Computed values

| formula | symmetry | method | result |
|---|---|---|---|
| ordered Cd₀.₅Zn₀.₅O | Pmn2₁, #31 | PBEsol | lattice constant a 3.377 Å; lattice constant b 6.084 Å; lattice constant c 5.320 Å; density 6.375 g/cm³; mean distance to the nearest neighbour 2.015 Å; shortest distance between two atoms 1.948 Å |
| PdNi2 | P-3m1 | PBEsol | lattice constant a 2.600 Å; lattice constant c 6.161 Å; density 10.31 g/cm³; mean distance to the nearest neighbour 2.474 Å; shortest distance between two atoms 2.411 Å |
| PbSnSTe | R3m, #160 | PBEsol | lattice constant a 4.302 Å; lattice constant c 20.98 Å |
| InGa₂N₃ | P3m1, #156 | PBEsol | lattice constant a 3.293 Å; lattice constant c 16.23 Å |